Calculated properties

La2Rh3Sn5 in No. 72 / r²SCAN (remark: without LO-TO splitting) / highest Γ-point phonon frequency 226 cm⁻¹
K2TiSi3O9 in R3 / r²SCAN (remark: signs depend on the cell's orientation) / lattice contribution to the linear electro-optic coefficient r11 -1.28 pm/V / lattice contribution to the linear electro-optic coefficient r33 0.74 pm/V / lattice contribution to the linear electro-optic coefficient r41 -0.86 pm/V / lattice contribution to the linear electro-optic coefficient r13 -0.06 pm/V / lattice contribution to the linear electro-optic coefficient r51 0.09 pm/V / lattice contribution to the linear electro-optic coefficient r22 0.19 pm/V
BiTiTaO6 in No. 163 / HSE / ε∞ 5.33 / optical index n 2.31 / birefringence δ 0.091 / reflectance R (hν < Eg) 0.156 / electronic polarizability αe 16.4 Å³ per formula unit
Cd5TeSe4 in P3m1 / r2SCAN + spin-orbit coupling (remark: The undoped crystal's own electrons and holes change the coefficient by 10 μV/K or more up to 10¹⁹ per cm³ at 600 K and up to 10¹⁹ at 900 K, and the second set's often at heavier doping and lower temperature too. Those values, of which some even have their sign reversed, hang on the gap, and on giving electrons and holes the same relaxation time. r2SCAN usually makes a gap too narrow. HSE06 gives these bands a gap of 0.58 eV) / intrinsic a-axis thermopower at room temperature -149 μV K⁻¹ / intrinsic a-axis thermopower at 600 K -103 μV K⁻¹ / intrinsic a-axis thermopower at 900 K -92 μV K⁻¹